DFT results

CH2NCH2* dissociation into CH2N* and CH2* on the N/Ti-terminated TiN(100) surface was studied in r²SCAN+rVV10//rev-vdW-DF2 (remark: the same calculation in rev-vdW-DF2 missed its lab check), where its activation energy from the adsorbed reactant equals 1.89 eV.
Within transition-state theory on r²SCAN+rVV10, one Xe atom in amorphous silicon oxycarbide with 9% C and no H (modelled as Si42C10O64) (at one cell's bottleneck, in a ring of 10 Si, 1 C and 9 O atoms, centred 2 Å from the nearest atom of the undisturbed glass, closest contact Xe to O 2.75 Å) (remark: not checked against measurements; the glass is a bond-switching model; may hold only below about 10^3 Pa; uncertain by an order of magnitude or more; a real film may be far more permeable) is found to have a log10 P at 25 °C for that cell (dilute-gas permeability P in mol/(m·s·Pa)) of -49.4.